First-principles data

At the PBE+D3 level, K6BiSbS8 [Cm] (remark: doubtful) shows an electron effective mass of 0.73 electron masses.